DFT results

Calculations on CCO adsorbed on the Al/Ru-terminated RuAl(110) surface with optB88-vdW//rev-vdW-DF2 (remark: the same calculation in rev-vdW-DF2 missed its lab check) yield an E_form (ref. CH₄(g), H₂O(g), H₂(g)) of 2.81 eV.
Calculations on interstitial oxygen near the interface between amorphous Al₂O₃ and the underlying amorphous InGaZn₄O₇ (d = 0.1 Å into a-Al₂O₃ from interface 1, configuration 2 O at q = +2 and 2 Al + 3 Zn at q = -2, E_F − E_V(a-InGaZn₄O₇) = 0, O₂-molecule chemical potential) with r2SCAN (remark: one site in one model; not converged with the cell's size; not checked against measurements) yield an E_form(q = 0) of 1.27 eV.
Calculations on a Si monovacancy near the interface between Al₂O₃ and Si(001) (3.0 Å into the Si from interface 2, the lower (001) face of Si against Al2O3, at a site bonded to 4 Si, Fermi level at the VBM of Si, against Si) with HISS (remark: one site in one model; a nearby site is lower; a lower state of another sort isn't counted; not checked against measurements) yield an E_form(q = +1) of 4.50 eV.
Calculations on a neutral Mo vacancy in Mo3Si (Pm-3n) (rich limits set by the pure elements or spontaneous vacancies, ignoring other compounds) with optB86b-vdW on r2SCAN geometries (remark: not checked against measurements) yield an energy of formation at Mo-rich chemical potentials of 2.16 eV and an energy of formation at Si-rich chemical potentials of 1.75 eV.
With RPBE//rev-vdW-DF2, we obtain for COOH on CO/Mo(110) at a precoverage of 7.1 CO/nm² (surface cell area 1.12 nm²) (remark: the same calculation in rev-vdW-DF2 missed its lab check on clean surfaces) an E_form (ref. H₂O(g), CH₄(g), H₂(g)) of 1.65 eV and a change in adsorption energy relative to the clean surface (positive = weaker binding) of 0.11 eV.
With r2SCAN, we obtain for interstitial H in the near-interface region of the HfO₂/GaN(0001) system (3.9 Å into a-HfO₂, interface 1 = Ga-face (0001) GaN in contact with HfO₂, 1 O bonding in the +1 charge state, 3 Hf bonding in the -1 charge state, Fermi energy at the GaN VBM, H₂ molecules as reference) (remark: one site in one model; its depth differs with its charge; not checked against measurements) an E_form(q = -1) of 2.50 eV.
With PBEsol on r2SCAN geometries, we obtain for a neutral zirconium vacancy (VZr) in ZrSi₂ (zirconium disilicide) (Cmcm) (chemical potentials bounded by the elemental phases or spontaneous vacancy formation, competing compounds not considered) (remark: not checked against measurements) an energy of formation at Zr-rich chemical potentials of 3.58 eV and an energy of formation at Si-rich chemical potentials of 1.30 eV.
With rev-vdW-DF2, we obtain for Ni(CH2CHCH2)Cp adsorbed on Al-terminated Ni2Al3(10-11) (remark: this method missed its lab check) an E_f relative to CpNi(allyl)(g) of -1.16 eV and a reaction energy of formation from solid nickel, gaseous CH₄ and gaseous H₂ of 8.65 eV.